Simulation summary

- Si(001)-(2×1):H surface with SB steps of the nonrebonded type, bare only at the reaction site, reaction SiH2(g) → SiH2* (addition to dangling bonds; the Si atom bridges the two sites) at two neighbouring atoms of a step's edge (bare Si and bare Si), 4.73 nm² slab cell: HSE06-D3(BJ)//r2SCAN+rVV10 (remark: r2SCAN+rVV10 missed its lab check on barriers; a barrierless path may exist; a spin crossing wasn't calculated; its electronic state is in doubt) ΔE‡ (from the adsorbed state) 0.07 eV
- hydroxylated α-quartz SiO2(0001) (9.7 geminal silanols/nm²), etch step (*O)2SiF2 + SF4(g) → (*O)SiF3 + *OSF3 (SF4 breaking the Si-O back bond), periodic slab with a lateral area of 1.44 nm²: HSE06-D3(BJ)//r2SCAN+rVV10 (remark: r2SCAN+rVV10 missed its lab check on barriers) barrier height ΔE‡ above the adsorbed pre-reaction complex 2.51 eV, E_TS (relative to separated reactants) 2.02 eV, ΔE‡_rev 0.37 eV